Calculated properties

Compound, Space group, Case, Theory, Result
TlKSe2, I4/mcm, "neutral neon at an interstitial site, 32 atoms/cell", r²SCAN, maximum change in position of a host atom 0.858 Å
MgCdSSe, Cm, "neutral Cd interstitial, 36-atom cell", HSE06, calculated maximum gap around the Fermi energy 1.546 eV; calculated highest occupied to lowest unoccupied eigenvalue gap 1.181 eV